Calculated properties

r²SCAN0 predicts that cubic ordered Sr₀.₇₅Ca₀.₂₅O [#221] has a magnetic moment per atom of 0.00 μB per atom.